First-principles data

r2SCAN+rVV10 with HSE06 band edges run on HfS2 monolayer supported on Ta2Se (remark: this method failed a lab check: a barrier's change between two contacts, against spectra) finished: electron barrier = 0.229 eV, hole barrier = 1.824 eV
r2SCAN+rVV10 with HSE06 band edges run on film of In(101) on NaTaO3(001) (orthorhombic perovskite structure) finished: electron barrier = 0.14 eV
r2SCAN+rVV10 with HSE06 band edges run on Fm-3m PrH2(110) on Fd-3m La2Hf2O7(110) (remark: this method failed a lab check: a barrier's change between two metals on one substrate; 4f levels left out) finished: electron barrier = 1.32 eV, hole barrier = 4.58 eV
r2SCAN with HSE06 band edges run on 4H-SiC(0001)/VRh3 interface (remark: this method failed its lab check) finished: electron barrier = 1.27 eV, hole barrier = 1.86 eV
r2SCAN+rVV10 with HSE06 band edges run on NiSi2(111) contact on monoclinic HfO2(10-1) (remark: this method failed a lab check: a barrier's change between two metals on one substrate) finished: electron barrier = 1.98 eV, hole barrier = 3.68 eV
r2SCAN with HSE06 band edges run on β-Ga2O3(001)/α-FeSi2 interface (remark: this method failed its lab check) finished: electron barrier = 0.00 eV, hole barrier = 4.19 eV
r2SCAN+rVV10 with HSE06 band edges run on ZrSe2 monolayer supported on HfTe2 (remark: this method failed a lab check: a barrier's change between two contacts, against spectra) finished: electron barrier = 0.241 eV, hole barrier = 0.801 eV
r2SCAN+rVV10 with HSE06 band edges run on TiC(100) contact on Cs2S(001) (remark: this method failed a lab check: a barrier's change between two metals on one substrate) finished: electron barrier = 2.37 eV, hole barrier = 0.85 eV
r2SCAN with HSE06 band edges run on β-Ga2O3(001)/ZrRu interface (remark: this method failed its lab check) finished: electron barrier = -0.08 eV, hole barrier = 4.26 eV
r2SCAN with HSE06 band edges run on 4H-SiC(0001)/Zr2Co interface (remark: this method failed its lab check) finished: electron barrier = 1.20 eV, hole barrier = 1.94 eV
HSE run on substitutional N on the Ge/Si site at the PtSi(110)/Si0.5Ge0.5(111) interface, 1.25×10¹⁴ atoms/cm² (remark: another sort of site lies lower; the Fermi level reaches a band edge; an idealized interface; the same calculation in r2SCAN failed its lab check) finished: electron barrier = 0.97 eV, hole barrier = -0.05 eV
r2SCAN+rVV10 with HSE06 band edges run on Zn(0001) contact on NiF2(110) (remark: this method failed a lab check: a barrier's change between two metals on one substrate) finished: electron barrier = 2.05 eV, hole barrier = 3.94 eV
r2SCAN+rVV10 with HSE06 band edges run on AlB2(10-11) contact on ZnGa2O4(110) (remark: this method failed a lab check: a barrier's change between two metals on one substrate) finished: electron barrier = 0.75 eV, hole barrier = 3.67 eV
r2SCAN with hybrid band edges run on amorphous Y2Zr2O7 on Ge (remark: a learned potential made the glass; this method failed its lab check) finished: electron barrier = 2.474 eV, hole barrier = 2.634 eV
r2SCAN with HSE06 band edges run on Be5Au on AlN(000-1) (remark: this method failed its lab check) finished: electron barrier = 1.95 eV, hole barrier = 3.66 eV
r2SCAN+rVV10 with HSE06 band edges run on Mo(110) contact on KSnAs(10-10) (remark: this method failed a lab check: a barrier's change between two metals on one substrate) finished: electron barrier = 0.71 eV, hole barrier = 0.15 eV
r2SCAN+rVV10 with HSE06 band edges run on film of Ag(001) on CaMoO4(001) (scheelite structure) finished: electron barrier = 0.51 eV
r2SCAN with hybrid band edges run on a-Ta0.7Zr0.3O2.35/Ge interface (remark: a learned potential made the glass; this method failed its lab check) finished: electron barrier = 1.791 eV, hole barrier = 3.133 eV
r2SCAN+rVV10 with HSE06 band edges run on Al3Sc(111) on HfGeO4(001) (scheelite structure) finished: electron barrier = 1.71 eV
r2SCAN with hybrid band edges run on a-Si0.6B0.4O1.8/GaN interface (remark: a learned potential made the glass; this method failed a lab check: barrier for electrons) finished: electron barrier = 4.732 eV
r2SCAN+rVV10 with HSE06 band edges run on Zr5Te4(110) contact on SrSe(100) (remark: this method failed a lab check: a barrier's change between two metals on one substrate) finished: electron barrier = 1.01 eV, hole barrier = 1.92 eV
r2SCAN with HSE06 band edges run on Si(100)/TaN interface (remark: this method failed its lab check) finished: electron barrier = 0.64 eV, hole barrier = 0.48 eV
r2SCAN+rVV10 with HSE06 band edges run on film of CuAu(101) on HfO2(210) (polar orthorhombic hafnia structure) finished: electron barrier = 2.92 eV
r2SCAN+rVV10 with HSE06 band edges run on CrO2(100) contact on BaS(100) (remark: this method failed a lab check: a barrier's change between two metals on one substrate) finished: electron barrier = 2.73 eV, hole barrier = 0.34 eV